Calculated properties

We ran DFT-r2SCAN on V6SbTe (Pm-3) and found that its volume is 14.6 Å³ per atom.
We ran DFT-PBE on Mg3OI4 (Ima2, orthorhombic) and found that its energy of formation is -1.37 eV per atom.
We ran r²SCAN+rVV10 on PtGe2O6 (P42/mnm, tetragonal) and found that its density is 8.23 g/cm³, its energy above competing phases is 3 meV/atom and its cohesive energy is 4.97 eV/atom.
We ran r²SCAN+U on Li2VSiO5 (C2/m) and found that its computed band gap is 2.30 eV.
We ran DFT-r2SCAN on AlVO4 (P3121, trigonal) and found that its energy of formation is -2.84 eV per atom.
When LuNi4Cd (F-43m, cubic) is calculated with DFT-r2SCAN, the bulk modulus is 154 GPa.
We ran the Wannier-Mott model (on r²SCAN's masses and permittivity) on Na4HgAs2 (R-3m, rhombohedral) (remark: by the Wannier-Mott model) and found that its computed binding energy of the exciton that the optical gap counts is 0.08 eV.
When Li2ZrP2 (P-3m1, trigonal) is calculated with DFT-r2SCAN, the density is 3.25 g/cm³, the energy above competing phases is -23 meV/atom and the cohesive energy is 4.21 eV/atom.